Compound, System, Theory, Remark, Ge–Si bond length [Å], Shortest Ge–Ge bond length [Å], Longest Ge–Ge bond [Å], d(Ge–Mo_ads) [Å]
pristine Si0.5Ge0.5(100) with buckled dimers in a p(2×2) arrangement, "surface Ge atom (bonded to Si and 2 Ge, and to Mo of the adsorbate; 0.5 Å below the adsorbate-free surface's top heavy atom) beside intact adsorbed MoO2Cl2, θ = 0.82 nm⁻²", r2SCAN+rVV10, "one random arrangement of the alloy; at best metastable, as a reacted form is lower", 2.40, 2.46, 2.48, 2.73